the Wannier-Mott model (on r²SCAN's masses and permittivity) predicts that SnZnNa₂Se₄ in I4̄, tetragonal has a Wannier exciton Bohr radius a_X of 15.2 Å and a Wannier-Mott exciton binding energy of 0.092 eV. the Wannier-Mott model (on r²SCAN's masses and permittivity) gives Ca₅Sb₃H in Pnma, orthorhombic a Wannier exciton Bohr radius a_X of 11.0 Å and a Wannier-Mott exciton binding energy of 0.074 eV. the Wannier-Mott model (on r²SCAN's masses and permittivity) predicts that MgLi₂Ge in F4̄3m, cubic has a Wannier exciton Bohr radius a_X of 95.3 Å and a Wannier-Mott exciton binding energy of 0.005 eV. the Wannier-Mott model (on r²SCAN's masses and permittivity) gives Cu₃LiS₂ in P4̄m2, tetragonal a Wannier exciton Bohr radius a_X of 108.0 Å and a Wannier-Mott exciton binding energy of 0.006 eV.